Computed values

Ta₂V₄O₉ (P1̄, No. 2); r2SCAN+U; volumetric mass density 7.03 g cm⁻³; energy relative to competing phases 23 meV/atom
ZrTcGe (P4/nmm, No. 129); r²SCAN; volumetric mass density 8.33 g cm⁻³; cohesion energy 5.84 eV per atom; N(E_F) 0.777 per eV per atom